{"formula": "3C-silicon carbide", "xc": "PBEsol", "energy relative to the P63mc (form 1) phase [meV per atom]": 1.31}